Q: What does LAK on r2SCAN geometries give for an In atom (bonded to 5 O; 2.92 Å from the defect) at interstitial H (charge +1; as a hydroxyl; nearest metals Ga at 2.4 Å, In at 2.5 Å, In at 2.7 Å, In at 2.9 Å and In at 3.0 Å) in amorphous InGaZnO4 (remark: such values missed their lab check, which had only other elements; a learned potential made the glass; the sign means little, as η is near 1)?
A: The ¹¹⁵In C_Q is 284 MHz.